Simulation summary

compound, space group, case, method, remark, "effective phonon energy (charge +1, along the +1/0 configuration coordinate) [meV]", "Huang Rhys factor (charge 0, from the geometry of charge +1)", "effective phonon energy (charge 0, along the +1/0 configuration coordinate) [meV]", emission width at 0 K (electron capture at charge +1) [eV]
α-quartz SiO₂, "P3₂21, No. 154", "F interstitial, net spin 0 μB at charge +1 and 1 μB at charge 0, in a metastable form at charge +1", HSE06, the same atoms are lower as another defect; one vibration describes it poorly; such values missed their lab check, 34, 180, 29, 1.02